Calculated properties

With PW91, we obtain for cubic perovskite cesium tin iodide (-0.8% axial strain in the [001] direction) a ΔE vs. the undeformed cell of 0.380 meV per atom and a uniaxial stress (tension positive) of -0.299 GPa. Calculations on HfZrSi2 [Pmc21] (+1.6% biaxial strain in the (010) plane, other dimensions held) with SevenNet-l3i5 (machine-learned potential) yield a ΔE vs. the undeformed cell of 8.645 meV per atom and a mean in-plane normal stress in the tension-positive convention of 4.771 GPa. Calculations on trigonal AlGaP₂ [P3m1] (+2% equibiaxial strain in (0001), other strain components zero) with GFN1-xTB (tight binding) yield a ΔE vs. the undeformed cell of 8.980 meV per atom and a mean in-plane normal stress in the tension-positive convention of 3.115 GPa. With BKS (force field), we obtain for beta-quartz silica (ε = +4.5% along [11̄00], all other strain components zero) a ΔE vs. the undeformed cell of 20.68 meV per atom and a uniaxial stress (tension positive) of 10.63 GPa. Calculations on hexagonal indium monotelluride [P6₃/mmc] (+0.75% axial strain in the [112̄0] direction) with r²SCAN+rVV10 yield a ΔE vs. the undeformed cell of 0.305 meV per atom and a uniaxial stress (tension positive) of 0.360 GPa. With rigid-ion Morse (force field), we obtain for zircon (ZrSiO₄) ((100) in-plane biaxial strain of +1.5%) a ΔE vs. the undeformed cell of 8.224 meV per atom and a mean in-plane normal stress in the tension-positive convention of 7.720 GPa. Calculations on a two-dimensional crystal of lead(II) oxide (uniaxial strain ε_xx = +0.5%, x ∥ shortest lattice vector) with DFT-PBEsol yield a ΔE vs. the undeformed cell of 0.104 meV per atom and an in-plane uniaxial stress (+ tensile, − compressive) of 0.228 N/m. Calculations on MgZnO2 [R-3m] (-3% uniaxial strain along [0001]) with AM05 yield a ΔE vs. the undeformed cell of 7.689 meV per atom and a uniaxial stress (tension positive) of -7.803 GPa. With RPBE, we obtain for cubic barium zirconate [Pm3̄m] ((001) in-plane biaxial strain of -1.5%) a ΔE vs. the undeformed cell of 7.014 meV per atom and a mean in-plane normal stress in the tension-positive convention of -4.864 GPa. Calculations on trigonal Zn₂SeTe [P3m1] (+3% axial strain in the [0001] direction) with DFT (LDA) yield a ΔE vs. the undeformed cell of 7.001 meV per atom and a uniaxial stress (tension positive) of 3.042 GPa. Calculations on anatase (titanium dioxide) ((001) in-plane biaxial strain of +2%) with DFT-r2SCAN yield a ΔE vs. the undeformed cell of 8.597 meV per atom and a mean in-plane normal stress in the tension-positive convention of 6.088 GPa. With DFT-PBEsol, we obtain for orthorhombic Ta₂CS [Amm2] (+2.4% equibiaxial strain in (001), other strain components zero) a ΔE vs. the undeformed cell of 20.24 meV per atom and a mean in-plane normal stress in the tension-positive convention of 9.175 GPa. Calculations on a two-dimensional crystal of SnGeBi₄Te₈ (under an in-plane biaxial strain of +3.6%) with SevenNet-l3i5 (machine-learned potential) yield a ΔE vs. the undeformed cell of 13.17 meV per atom and a mean in-plane 2D stress (positive = tensile) of 2.286 N/m. Calculations on trigonal SnHf₃O₈ [P3m1] (+1.6% equibiaxial strain in (0001), other strain components zero) with DFT (LDA) (remark: doubtful) yield a ΔE vs. the undeformed cell of 8.260 meV per atom. With r²SCAN+D3(BJ), we obtain for TiF2Cl2 [Cmmm] (+1% biaxial strain in the (010) plane, other dimensions held) a ΔE vs. the undeformed cell of 1.885 meV per atom and a mean in-plane normal stress in the tension-positive convention of 1.645 GPa. Calculations on cubic Nb₃As [Pm3̄n] (+2.25% [001]/[110] shear strain) with PET-OMat-S (machine-learned potential) yield a ΔE vs. the undeformed cell of 1.385 meV per atom and a tangential stress of 1.143 GPa. Calculations on tetragonal CoNi₄Si₁₀ [I4/mmm] (+2% equibiaxial strain in (001), other strain components zero) with PET-OMat-S (machine-learned potential) yield a ΔE vs. the undeformed cell of 9.910 meV per atom and a mean in-plane normal stress in the tension-positive convention of 5.908 GPa. Calculations on rhombohedral Al₂PAs [R3m] (+2% equibiaxial strain in (0001), other strain components zero) with DFT-PBEsol yield a ΔE vs. the undeformed cell of 9.924 meV per atom and a mean in-plane normal stress in the tension-positive convention of 3.583 GPa. With PET-OMat-S+D3(BJ) (machine-learned potential), we obtain for rock salt scandium nitride ((001) in-plane biaxial strain of +1.2%) a ΔE vs. the undeformed cell of 4.462 meV per atom and a mean in-plane normal stress in the tension-positive convention of 5.157 GPa. Calculations on monoclinic LuScTa₂O₈ [P2] ((001) in-plane biaxial strain of -2.25%) with MACE-MPA-0+D3(BJ) (machine-learned potential) yield a ΔE vs. the undeformed cell of 10.90 meV per atom and a mean in-plane normal stress in the tension-positive convention of -6.629 GPa. Calculations on tetragonal Fe₆Ga₂C [P4/mmm] ((100) in-plane biaxial strain of -1.2%) with DFT-PBEsol (remark: doubtful) yield a ΔE vs. the undeformed cell of 4.282 meV per atom. Calculations on rhombohedral Co₃NiSi₈ [R3̄m] (+1% axial strain in the [112̄0] direction) with GFN1-xTB (tight binding) yield a ΔE vs. the undeformed cell of 0.521 meV per atom and a uniaxial stress (tension positive) of 1.194 GPa. With PET-OMat-S (machine-learned potential), we obtain for hexagonal LaCrGe₃ [P6₃/mmc] (ε = +3% along [112̄0], all other strain components zero) a ΔE vs. the undeformed cell of 9.364 meV per atom and a uniaxial stress (tension positive) of 4.786 GPa. Calculations on monoclinic Ga₂Al₂GeO₈ [Cm] ((001) in-plane biaxial strain of -0.8%) with DFT-PBE yield a ΔE vs. the undeformed cell of 1.581 meV per atom and a mean in-plane normal stress in the tension-positive convention of -2.623 GPa. Calculations on monoclinic SnGe₄Se₅ [Cm] ((001) in-plane biaxial strain of -1%) with DFT (LDA) yield a ΔE vs. the undeformed cell of 1.464 meV per atom and a mean in-plane normal stress in the tension-positive convention of -1.050 GPa. Calculations on Sn2SeTe [Cm] (+0.75% uniaxial strain along [001]) with DFT-PBEsol yield a ΔE vs. the undeformed cell of 0.249 meV per atom and a uniaxial stress (tension positive) of 0.423 GPa. Calculations on graphite (carbon) [P6₃/mmc] (+3% equibiaxial strain in (0001), other strain components zero) with DFT (LDA) yield a ΔE vs. the undeformed cell of 58.57 meV per atom and a mean in-plane normal stress in the tension-positive convention of 34.27 GPa. Calculations on hexagonal Zr₄InAlN₂ [P6̄m2] ((0001) in-plane biaxial strain of -2%) with PET-OMAD-S (machine-learned potential) yield a ΔE vs. the undeformed cell of 11.25 meV per atom and a mean in-plane normal stress in the tension-positive convention of -5.671 GPa. Calculations on monoclinic Sn₅GeSi₁₀ [P2] (+2% equibiaxial strain in (100), other strain components zero) with DFT-r2SCAN yield a ΔE vs. the undeformed cell of 9.675 meV per atom and a mean in-plane normal stress in the tension-positive convention of 3.111 GPa. With MACE-MPA-0 (machine-learned potential), we obtain for trigonal Ga₇AlN₈ [P3m1] ((0001) in-plane biaxial strain of -1%) a ΔE vs. the undeformed cell of 2.901 meV per atom and a mean in-plane normal stress in the tension-positive convention of -4.081 GPa. Calculations on orthorhombic Cs₂HgGeCl₆ [Amm2] (ε = +1.5% along [001], all other strain components zero) with PET-OMAD-S (machine-learned potential) yield a ΔE vs. the undeformed cell of 0.636 meV per atom and a uniaxial stress (tension positive) of 0.439 GPa. With DFT-r2SCAN, we obtain for Pb2SnSeTe2 [Imm2] (-0.8% biaxial strain in the (010) plane) a ΔE vs. the undeformed cell of 1.322 meV per atom and a mean in-plane normal stress in the tension-positive convention of -0.772 GPa.